The (11-20) surface of AgAl (space group P-6m2) (7.4 Å film) was studied in GGA-PBE (remark: doubtful), where its DOS within ~0.2 eV of EF equals 0.311 states/eV per atom.
The neutral vacancy (site 2 of 2) in graphite (carbon) (space group P6_3/mmc, #194) (48-atom cell, from the pure elements) was studied in SCC-DFTB+LJ (tight binding) (remark: doubtful: it includes the strain energy of another functional's geometry), where its E_f equals 8.39 eV.
Fe2CoNi (space group Pmma) was studied in MACE-MPA-0 (machine-learned potential), where its formation enthalpy equals 0.00 eV per atom.
Within PBE0@PBE, the (010) facet of ordered ZnS0.5Se0.5 (space group Pmc2_1, #26) (13.4 Å film) (remark: doubtful: differences from other cells or methods may come from unequal k-meshes, smearings or other settings) is found to have a calculated energy band gap of 3.53 eV.